Relaxed structures from a DFT study of Sn on C's site at the 90° Shockley partial in C (Fd-3m)

They can include metastable forms and reference structures, such as a clean host or a free molecule. Learned potentials proposed many of the starting structures, and made any amorphous part.

The defect in the dipole's cell (C575Sn), relaxed in r2SCAN:
576
Lattice="12.3639 -12.4029 0.0097 13.8274 12.4029 -0.0127 0 0 10.0687" pbc="T T T"
C 12.937 -10.569 0.017
C 14.344 -10.036 0.017
C 9.933 -8.513 0.015
C 14.283 -8.492 0.012
C 11.376 -7.985 0.013
C 15.704 -7.961 0.009
C 6.917 -6.461 0.01
C 11.349 -6.433 0.009
C 15.691 -6.435 0.008
C 12.805 -5.92 0.009
C 17.13 -5.931 0.003
C 12.823 -4.376 0.008
C 17.148 -4.413 0.009
C 14.288 -3.87 0.007
C 18.594 -3.935 0.021
C 5.4 -3.846 0.003
C 9.9 -3.839 0.005
C 22.845 -2.452 0.006
C 18.636 -2.41 0.035
C 9.961 -2.287 0.008
C 14.356 -2.327 0.006
C 2.362 -1.812 0.016
C 11.478 -1.789 0.007
C 15.826 -1.831 0
C 2.199 -0.246 0.033
C 11.627 -0.245 0.017
C 0.714 0.264 0.016
C 4.981 0.317 0.046
C 13.111 0.26 0.004
C 13.241 1.806 0.006
C 17.598 1.772 0.036
C 22.458 1.767 0.005
C 4.835 1.892 0.007
C 8.995 1.927 0.018
C 14.721 2.317 0.005
C 23.866 2.328 0.024
C 10.426 2.374 0.007
C 10.482 3.897 0.006
C 14.8 3.864 0.004
C 11.927 4.392 0.004
C 16.28 4.376 0.006
C 20.759 4.353 0.009
C 7.639 5.94 0
C 11.953 5.922 0.004
C 16.307 5.931 0.003
C 9.082 6.425 0.014
C 13.397 6.44 0.001
C 17.779 6.456 0.005
C 9.082 7.928 0.029
C 13.383 7.98 0
C 17.763 8.016 -0.002
C 10.511 8.442 0.004
C 14.82 8.508 -0.001
C 14.759 10.053 -0.002
C 11.868 10.53 -0.006
C 20.085 -1.992 0.145
C 19.203 3.86 0.061
C 8.774 0.445 0.174
C 19.018 2.336 0.267
C 20.425 -0.537 0.436
C 7.272 0.456 0.843
C 21.912 -0.474 1.1
C 6.945 1.942 1.139
C 7.662 -3.811 1.233
C 7.674 -2.232 1.203
C 9.264 -1.74 1.249
C 18.091 -0.324 1.236
C 15.282 0.243 1.246
C 8.325 2.472 1.249
C 5.483 4.457 1.232
C 10.782 -10.587 1.278
C 12.196 -10.051 1.279
C 12.119 -8.502 1.272
C 16.428 -8.47 1.262
C 9.157 -8.021 1.268
C 13.552 -7.979 1.271
C 9.133 -6.446 1.264
C 13.53 -6.437 1.268
C 17.843 -6.442 1.256
C 19.285 -5.963 1.268
C 6.175 -5.931 1.271
C 10.607 -5.922 1.267
C 14.974 -5.924 1.266
C 19.294 -4.466 1.281
C 10.621 -4.363 1.267
C 14.995 -4.39 1.266
C 6.169 -4.343 1.259
C 20.73 -3.994 1.325
C 12.105 -3.859 1.267
C 16.446 -3.894 1.265
C 16.505 -2.357 1.263
C 3.13 -2.317 1.275
C 12.172 -2.313 1.268
C 22.131 -1.971 1.267
C 17.955 -1.885 1.272
C 4.59 -1.759 1.282
C 13.661 -1.808 1.264
C 13.792 -0.264 1.258
C 4.438 -0.198 1.343
C 9.514 -0.191 1.312
C 24.756 0.241 1.252
C 2.895 0.294 1.304
C 10.97 0.281 1.283
C 11.095 1.829 1.27
C 15.406 1.791 1.273
C 2.719 1.856 1.269
C 21.556 2.232 1.259
C 12.554 2.328 1.267
C 16.895 2.285 1.285
C 4.104 2.403 1.26
C 21.498 3.822 1.259
C 12.627 3.87 1.264
C 16.997 3.855 1.273
C 8.345 3.956 1.259
C 9.783 4.42 1.264
C 14.09 4.382 1.263
C 18.499 4.393 1.297
C 9.8 5.928 1.271
C 14.118 5.927 1.261
C 18.517 5.952 1.278
C 11.237 6.432 1.265
C 15.578 6.448 1.261
C 11.229 7.954 1.266
C 15.562 8 1.259
C 12.651 8.488 1.26
C 17.017 8.534 1.258
C 12.598 10.027 1.255
C 14.007 10.566 1.256
C 13.863 12.136 1.257
C 20.732 -2.511 1.367
C 19.83 1.703 1.384
C 19.544 0.145 1.464
C 7.37 -0.159 2.317
C 22.498 0.19 2.443
C 6.207 2.469 2.435
C 12.939 -10.567 2.533
C 14.346 -10.033 2.536
C 9.912 -8.527 2.525
C 14.283 -8.492 2.529
C 11.367 -7.994 2.526
C 15.705 -7.967 2.525
C 6.917 -6.46 2.526
C 11.343 -6.44 2.525
C 15.69 -6.441 2.524
C 8.393 -5.921 2.519
C 12.802 -5.924 2.525
C 17.125 -5.939 2.519
C 12.821 -4.38 2.525
C 17.139 -4.429 2.524
C 8.396 -4.337 2.51
C 18.578 -3.966 2.53
C 14.287 -3.873 2.524
C 5.431 -3.813 2.523
C 9.893 -3.835 2.525
C 18.597 -2.481 2.54
C 22.834 -2.418 2.532
C 9.944 -2.278 2.53
C 14.353 -2.331 2.521
C 5.391 -2.217 2.514
C 2.353 -1.813 2.529
C 11.47 -1.786 2.532
C 15.816 -1.835 2.518
C 7.021 -1.697 2.45
C 15.938 -0.286 2.505
C 24.045 -0.297 2.483
C 2.193 -0.244 2.539
C 11.618 -0.245 2.547
C 17.395 0.186 2.479
C 0.719 0.265 2.523
C 13.111 0.26 2.532
C 17.621 1.738 2.547
C 13.238 1.806 2.528
C 22.342 1.759 2.495
C 4.811 1.942 2.526
C 8.962 1.876 2.517
C 14.715 2.314 2.526
C 23.809 2.32 2.509
C 10.409 2.35 2.525
C 10.473 3.887 2.523
C 14.799 3.864 2.523
C 6.203 3.964 2.473
C 11.922 4.386 2.522
C 16.283 4.378 2.524
C 20.754 4.352 2.524
C 7.632 4.45 2.51
C 7.639 5.948 2.523
C 11.95 5.919 2.522
C 16.309 5.938 2.521
C 9.084 6.426 2.536
C 13.394 6.439 2.519
C 17.785 6.471 2.524
C 13.381 7.98 2.517
C 17.772 8.039 2.518
C 10.505 8.457 2.529
C 14.817 8.508 2.516
C 14.755 10.052 2.514
C 11.856 10.541 2.51
C 8.821 0.316 2.553
C 19.242 2.23 2.623
C 19.253 3.828 2.558
C 9.084 7.926 2.552
C 19.981 -1.957 2.652
C 5.031 0.446 2.697
C 19.65 -0.465 2.941
C 6.521 0.453 3.376
C 18.141 -0.451 3.614
C 21.951 -0.32 3.74
C 6.849 1.931 3.671
C 10.748 -10.589 3.78
C 12.18 -10.053 3.786
C 12.112 -8.505 3.785
C 16.427 -8.464 3.788
C 9.162 -8.008 3.784
C 13.548 -7.982 3.786
C 9.138 -6.441 3.779
C 13.527 -6.44 3.784
C 17.845 -6.44 3.775
C 19.286 -5.953 3.789
C 6.176 -5.934 3.783
C 10.608 -5.921 3.782
C 14.971 -5.927 3.783
C 19.294 -4.45 3.798
C 10.622 -4.364 3.782
C 14.991 -4.396 3.783
C 6.169 -4.346 3.778
C 20.729 -3.966 3.822
C 12.106 -3.859 3.783
C 16.437 -3.904 3.782
C 7.658 -3.813 3.768
C 16.49 -2.379 3.78
C 3.119 -2.324 3.781
C 12.175 -2.315 3.784
C 7.667 -2.229 3.751
C 17.924 -1.934 3.77
C 22.096 -1.9 3.781
C 4.558 -1.759 3.778
C 13.663 -1.808 3.781
C 9.224 -1.741 3.809
C 13.796 -0.263 3.783
C 4.289 -0.191 3.84
C 15.28 0.242 3.77
C 24.739 0.245 3.753
C 2.846 0.288 3.806
C 10.919 0.287 3.818
C 20.119 1.728 3.849
C 11.083 1.829 3.788
C 15.417 1.789 3.779
C 2.716 1.86 3.786
C 12.547 2.325 3.781
C 16.932 2.288 3.777
C 21.584 2.293 3.785
C 4.105 2.42 3.786
C 8.289 2.391 3.759
C 17.009 3.85 3.778
C 8.327 3.919 3.768
C 12.624 3.87 3.78
C 21.525 3.851 3.777
C 9.773 4.402 3.78
C 14.087 4.383 3.777
C 18.514 4.363 3.789
C 5.486 4.454 3.752
C 9.794 5.918 3.787
C 14.117 5.928 3.776
C 18.522 5.942 3.779
C 11.234 6.428 3.78
C 15.575 6.449 3.775
C 11.226 7.953 3.779
C 15.56 7.999 3.773
C 12.649 8.49 3.775
C 17.012 8.535 3.772
C 12.595 10.034 3.77
C 14.007 10.569 3.771
C 13.864 12.138 3.761
C 20.72 -2.459 3.856
C 9.368 -0.196 3.858
C 20.498 0.175 3.983
C 6.429 -0.178 4.83
C 12.937 -10.567 5.045
C 14.345 -10.035 5.048
C 9.917 -8.521 5.042
C 14.284 -8.491 5.045
C 11.369 -7.99 5.043
C 15.705 -7.96 5.043
C 6.919 -6.458 5.042
C 11.344 -6.437 5.042
C 15.692 -6.434 5.042
C 8.395 -5.924 5.035
C 12.802 -5.923 5.042
C 17.131 -5.929 5.036
C 12.821 -4.378 5.042
C 17.149 -4.41 5.042
C 8.401 -4.347 5.026
C 14.287 -3.872 5.041
C 5.4 -3.842 5.036
C 9.898 -3.841 5.039
C 22.829 -2.425 5.036
C 5.343 -2.289 5.027
C 9.96 -2.288 5.042
C 14.355 -2.329 5.039
C 2.361 -1.81 5.049
C 11.477 -1.79 5.041
C 15.825 -1.834 5.033
C 6.797 -1.723 4.962
C 15.988 -0.292 5.002
C 24.093 -0.289 5.014
C 17.54 0.191 4.961
C 22.644 0.189 4.981
C 0.714 0.265 5.048
C 13.109 0.259 5.037
C 17.663 1.741 4.997
C 13.236 1.806 5.036
C 22.376 1.765 5.037
C 4.836 1.892 5.041
C 19.246 2.231 5.021
C 14.713 2.315 5.029
C 23.821 2.331 5.033
C 6.208 2.449 4.968
C 10.424 2.373 5.042
C 19.256 3.832 5.035
C 10.481 3.897 5.04
C 14.798 3.864 5.032
C 6.199 3.954 5.001
C 7.631 4.441 5.024
C 11.926 4.392 5.038
C 16.281 4.378 5.029
C 20.755 4.356 5.033
C 7.639 5.943 5.033
C 11.952 5.922 5.037
C 16.307 5.934 5.031
C 9.081 6.429 5.046
C 13.396 6.441 5.035
C 17.778 6.465 5.029
C 13.382 7.982 5.033
C 17.762 8.022 5.028
C 10.504 8.456 5.033
C 14.819 8.51 5.032
C 14.758 10.055 5.032
C 11.858 10.54 5.025
C 18.596 -3.928 5.054
C 18.633 -2.399 5.062
C 2.199 -0.245 5.066
C 11.626 -0.246 5.051
C 4.982 0.318 5.08
C 8.994 1.927 5.053
C 9.078 7.937 5.059
C 20.078 -1.94 5.15
C 8.773 0.445 5.209
C 20.407 -0.456 5.438
C 7.272 0.457 5.877
C 21.906 -0.45 6.127
C 7.675 -2.231 6.237
C 6.945 1.942 6.174
C 10.785 -10.585 6.29
C 12.197 -10.05 6.297
C 12.12 -8.501 6.3
C 16.428 -8.47 6.295
C 9.159 -8.019 6.299
C 13.552 -7.979 6.302
C 9.134 -6.444 6.297
C 13.53 -6.437 6.301
C 17.843 -6.441 6.29
C 19.285 -5.961 6.3
C 6.176 -5.93 6.298
C 10.608 -5.921 6.3
C 14.974 -5.924 6.3
C 19.292 -4.463 6.311
C 10.621 -4.363 6.3
C 14.995 -4.39 6.299
C 6.169 -4.342 6.292
C 20.726 -3.981 6.345
C 12.106 -3.858 6.301
C 16.445 -3.894 6.299
C 7.663 -3.81 6.266
C 16.505 -2.357 6.296
C 3.13 -2.317 6.309
C 12.172 -2.313 6.302
C 22.121 -1.953 6.298
C 17.954 -1.886 6.304
C 4.59 -1.759 6.317
C 13.662 -1.807 6.297
C 9.264 -1.74 6.283
C 13.794 -0.264 6.29
C 18.097 -0.325 6.267
C 9.514 -0.191 6.346
C 15.286 0.243 6.271
C 24.754 0.243 6.279
C 2.895 0.294 6.338
C 10.97 0.281 6.318
C 19.826 1.713 6.301
C 11.095 1.829 6.304
C 15.409 1.791 6.271
C 2.719 1.856 6.302
C 21.564 2.237 6.3
C 12.555 2.328 6.299
C 16.899 2.287 6.259
C 4.104 2.404 6.293
C 8.325 2.472 6.284
C 21.5 3.825 6.289
C 12.627 3.87 6.296
C 16.997 3.856 6.278
C 8.345 3.956 6.293
C 9.782 4.42 6.297
C 14.09 4.382 6.293
C 18.499 4.397 6.277
C 5.483 4.457 6.265
C 9.8 5.929 6.302
C 14.118 5.927 6.293
C 18.516 5.953 6.279
C 11.237 6.433 6.295
C 15.578 6.449 6.291
C 11.228 7.956 6.293
C 15.562 8 6.291
C 12.651 8.489 6.29
C 17.017 8.534 6.291
C 12.596 10.03 6.285
C 14.006 10.567 6.287
C 13.862 12.136 6.286
C 20.723 -2.489 6.381
C 4.438 -0.198 6.377
C 19.546 0.152 6.484
C 7.37 -0.16 7.351
C 19.007 2.35 7.372
C 8.397 -4.336 7.543
C 5.391 -2.218 7.549
C 7.021 -1.698 7.485
C 15.944 -0.28 7.536
C 24.054 -0.302 7.513
C 17.402 0.199 7.5
C 22.523 0.182 7.484
C 17.569 1.776 7.511
C 22.435 1.774 7.519
C 14.726 2.316 7.548
C 23.861 2.321 7.515
C 6.206 2.469 7.47
C 14.802 3.864 7.55
C 19.195 3.867 7.525
C 6.202 3.964 7.507
C 16.283 4.377 7.547
C 20.759 4.352 7.546
C 7.631 4.45 7.544
C 16.31 5.935 7.549
C 17.786 6.463 7.549
C 13.382 7.979 7.55
C 17.774 8.033 7.548
C 14.818 8.506 7.549
C 14.756 10.051 7.546
C 11.862 10.536 7.54
C 12.94 -10.568 7.562
C 14.346 -10.034 7.567
C 9.931 -8.515 7.552
C 14.283 -8.493 7.562
C 11.376 -7.987 7.557
C 15.704 -7.968 7.559
C 6.917 -6.461 7.557
C 11.349 -6.434 7.558
C 15.689 -6.443 7.558
C 8.397 -5.917 7.552
C 12.805 -5.921 7.559
C 17.124 -5.942 7.553
C 12.824 -4.377 7.559
C 17.136 -4.433 7.558
C 18.572 -3.974 7.564
C 14.288 -3.871 7.558
C 5.431 -3.816 7.556
C 9.894 -3.833 7.559
C 18.591 -2.494 7.571
C 22.842 -2.432 7.557
C 9.944 -2.277 7.564
C 14.355 -2.329 7.556
C 2.353 -1.814 7.562
C 11.472 -1.785 7.566
C 15.82 -1.831 7.552
C 2.193 -0.245 7.571
C 11.62 -0.244 7.58
C 0.719 0.264 7.554
C 8.821 0.316 7.588
C 13.115 0.261 7.564
C 13.244 1.806 7.556
C 4.81 1.942 7.56
C 8.963 1.876 7.551
C 10.411 2.351 7.559
C 10.474 3.887 7.556
C 11.924 4.386 7.555
C 7.639 5.948 7.555
C 11.95 5.918 7.554
C 9.083 6.427 7.565
C 13.395 6.438 7.552
C 9.084 7.928 7.578
C 10.508 8.45 7.554
C 19.979 -1.998 7.666
C 5.031 0.445 7.732
C 19.689 -0.536 7.974
C 6.521 0.452 8.41
C 18.151 -0.44 8.65
C 6.849 1.931 8.705
C 10.775 -10.593 8.814
C 12.192 -10.054 8.821
C 12.116 -8.503 8.82
C 16.425 -8.465 8.823
C 9.193 -7.963 8.817
C 13.55 -7.981 8.82
C 9.157 -6.419 8.814
C 13.529 -6.439 8.819
C 17.844 -6.442 8.81
C 19.285 -5.957 8.823
C 6.174 -5.94 8.818
C 10.619 -5.906 8.817
C 14.972 -5.927 8.817
C 19.293 -4.457 8.833
C 10.629 -4.357 8.816
C 14.992 -4.395 8.818
C 6.168 -4.35 8.812
C 12.11 -3.854 8.817
C 16.438 -3.904 8.817
C 7.658 -3.814 8.803
C 16.493 -2.376 8.816
C 3.12 -2.327 8.815
C 12.178 -2.312 8.819
C 7.666 -2.23 8.785
C 22.134 -1.952 8.814
C 17.929 -1.931 8.806
C 4.558 -1.761 8.813
C 13.666 -1.805 8.815
C 9.225 -1.741 8.843
C 22.012 -0.407 8.784
C 13.799 -0.261 8.817
C 15.283 0.246 8.803
C 24.75 0.239 8.789
C 2.845 0.287 8.84
C 11.087 1.829 8.822
C 15.418 1.795 8.813
C 2.714 1.859 8.82
C 12.554 2.326 8.815
C 16.916 2.304 8.81
C 4.104 2.419 8.82
C 8.289 2.391 8.793
C 21.879 2.376 8.801
C 8.328 3.919 8.802
C 12.627 3.87 8.814
C 16.995 3.857 8.813
C 21.591 3.885 8.807
C 9.773 4.402 8.814
C 14.091 4.381 8.811
C 18.489 4.367 8.821
C 5.485 4.453 8.787
C 9.794 5.919 8.819
C 14.119 5.925 8.81
C 18.518 5.937 8.814
C 11.236 6.425 8.813
C 15.577 6.446 8.81
C 11.229 7.947 8.812
C 15.561 7.996 8.807
C 12.652 8.486 8.808
C 17.013 8.529 8.806
C 12.6 10.028 8.804
C 14.011 10.566 8.804
C 13.868 12.135 8.795
C 20.733 -3.981 8.856
C 20.733 -2.489 8.889
C 4.289 -0.192 8.874
C 9.368 -0.196 8.892
C 10.922 0.287 8.852
Sn 20.066 1.713 8.855
C 20.613 -0.109 9.057
C 6.428 -0.178 9.864
C 6.797 -1.724 9.996
C 15.985 -0.287 10.041
C 17.526 0.205 10.017
C 22.67 0.164 10.021
C 6.208 2.449 10.002
C 6.198 3.953 10.036
C 8.399 -5.92 10.071
C 8.402 -4.346 10.062
C 5.343 -2.291 10.062
C 24.107 -0.3 10.055
C 7.63 4.439 10.059
